DFT results

[PBEsol] Ge6S2SeTe3 (Cm): bulk modulus B0 = 44 GPa
[PET-OMAD-S (machine-learned potential)] TiAuAl (Immm): bulk modulus B0 = 131 GPa
[PBEsol] CaIn4Sb2 (C2/m): bulk modulus B0 = 43 GPa
[MACE-MPA-0 (machine-learned potential)] MgPbS6Sn4 (P2/m): bulk modulus B0 = 51 GPa
[PBEsol] Ba2C2Te (C2/m): bulk modulus B0 = 35 GPa
[LDA] Ir2Si (Fm-3m): bulk modulus B0 = 288 GPa
[PBEsol] FeS6Sc5 (P-31m) (remark: not the ground state): bulk modulus B0 = 105 GPa
[PBEsol] In3PO7 (R3m): bulk modulus B0 = 113 GPa
[PBEsol] NiPt2V (P4/mmm): bulk modulus B0 = 259 GPa
[PET-MAD-S 1.6 (machine-learned potential)] Ag4In4TiZr3 (P-43m): bulk modulus B0 = 88 GPa
[PET-OMat-S (machine-learned potential)] Al4Lu3Y (Im-3m): bulk modulus B0 = 67 GPa
[MACE-MPA-0 (machine-learned potential)] MgRh2Si (P4/mmm): bulk modulus B0 = 159 GPa
[PBEsol] BNbO4 (I-4): bulk modulus B0 = 124 GPa
[PBEsol] In2AlGa3Sb6 (P1): bulk modulus B0 = 48 GPa
[PBEsol] GaO3Sn (P-31m): bulk modulus B0 = 109 GPa
[PBEsol] CNbSiZr (P-3m1): bulk modulus B0 = 188 GPa
[PET-OMat-S (machine-learned potential)] I3K2Na (Immm): bulk modulus B0 = 11 GPa
[PET-MAD-S 1.6 (machine-learned potential)] Cd3Al3SbAs2Se3 (Cm): bulk modulus B0 = 55 GPa
[MACE-MPA-0 (machine-learned potential)] La3YNi4 (Cm): bulk modulus B0 = 56 GPa
[rVV10] CdAt2 (R-3m): bulk modulus B0 = 20 GPa
[PBEsol] Cd3MgO8Sn2 (R-3m): bulk modulus B0 = 142 GPa
[MACE-MPA-0 (machine-learned potential)] ZrPbO4 (I41md): bulk modulus B0 = 147 GPa
[LDA] In5P4As (I-4m2): bulk modulus B0 = 68 GPa
[SevenNet-l3i5 (machine-learned potential)] PbSe2Sr4Te3 (Cm): bulk modulus B0 = 32 GPa
[r²SCAN] CaNa2SSnTe3 (Cm): bulk modulus B0 = 22 GPa
[HSE06] CZnZr3 (Pm-3m): bulk modulus B0 = 141 GPa
[PET-MAD-S 1.6 (machine-learned potential)] Pt2ScZn3 (P6/mmm): bulk modulus B0 = 133 GPa
[HSE06] Li4AgAu3Se4 (C2/m) (remark: doubtful: it relaxed to a cell whose proportions differ from the given one's by over 8%): bulk modulus B0 = 32 GPa
[PBEsol] Sr2Lu2AgAuS6 (Amm2): bulk modulus B0 = 61 GPa
[PBEsol] Al6TaV (P4/mmm): bulk modulus B0 = 133 GPa
[PBEsol] GeW7 (Pm-3): bulk modulus B0 = 296 GPa
[PBEsol] MoPd3 (Pmmn): bulk modulus B0 = 242 GPa